PET-OMat-S (machine-learned potential) run on Al3Se2S2 in No. 12 finished: enthalpy of formation = -0.79 eV/atom
WC run on K2HfH6 in No. 189 finished: enthalpy of formation = -0.48 eV/atom
r²SCAN+rVV10+SOC run on KCd2AlS4 in I-42m finished: enthalpy of formation = -1.15 eV/atom
DFT (LDA) run on Hf3ZrC in No. 221 finished: enthalpy of formation = -0.28 eV/atom